gaseous RhF4, name: rhodium tetrafluoride / r2SCAN-D4//ωB97X-D3(BJ) (remark: not checked against measurements; a ground state's spin is unsure) / adiabatic ionisation energy: 12.30 eV
gaseous NiMe2, name: dimethylnickel / CCSD(T)//ωB97X-D3(BJ) (remark: not checked against measurements; a ground state's spin is unsure; spin-contaminated) / adiabatic ionisation energy: 7.49 eV
gaseous ZnCl(PH3), name: chloro(phosphine)zinc / ωB97M-V//ωB97X-D3(BJ) (remark: not checked against measurements) / adiabatic ionisation energy: 6.15 eV
gaseous TiCl3I, name: trichloroiodotitanium / r2SCAN-D4//ωB97X-D3(BJ) (remark: not checked against measurements) / adiabatic ionisation energy: 9.71 eV / adiabatic electron affinity: 2.56 eV
gaseous Rh(OH)2, name: dihydroxorhodium / ωB97M-V//ωB97X-D3(BJ) (remark: not checked against measurements; a ground state's spin is unsure) / adiabatic ionisation energy: 9.16 eV
gaseous Ru(OH)2, name: dihydroxoruthenium / ωB97M-V//ωB97X-D3(BJ) (remark: not checked against measurements; a ground state's spin is unsure) / adiabatic ionisation energy: 8.68 eV
gaseous CF3CH2CHF2, name: 1,1,1,3,3-pentafluoropropane / CCSD(T)//ωB97X-D3(BJ) (remark: the ion is at best metastable) / adiabatic ionisation energy: 12.18 eV
gaseous GeH3Cl, name: chlorogermane / CCSD(T)//ωB97X-D3(BJ) (remark: not checked against measurements) / adiabatic ionisation energy: 11.09 eV / adiabatic electron affinity: 0.06 eV / first VDE of the corresponding monoanion: 2.08 eV